Simulation summary

compound & system & theory & remark & result \\
\hline
(0001)-oriented SiO2 in the α-quartz phase with an uncovered, siloxane-bridged surface & reaction ZrCp(NMe2)3 → Zr(C5H5)(NMe2)2* + NMe2* (dissociative adsorption), in-plane supercell area of 1.44 nm² & RPBE//r²SCAN+rVV10 & r2SCAN+rVV10 missed its lab check on barriers; another bond may react more easily; may be largely strain; the saddle may be that of another motion & reverse barrier (largest rise from a minimum to a saddle) 0.12 eV \\
Si(100)-(2×1), with one Cl on each dimer atom & etch step (*Ge)2(*SiCl)SiCl + Cl(g) → (*Ge)(*SiCl)SiCl2 + *Ge• (Cl• breaking the Si-Ge back bond, from the Si side; Ge in place of two of the site's Si neighbours), 1.18 nm² cell & HSE06-D3(BJ)//r²SCAN+rVV10 with a ωB97M-V cluster correction & r2SCAN+rVV10 missed its lab check on barriers; its electronic state is in doubt; semilocal DFT tends to lower or remove radicals' barriers; the saddle covers only part of the step; the saddle may be that of another motion & reverse barrier 1.46 eV \\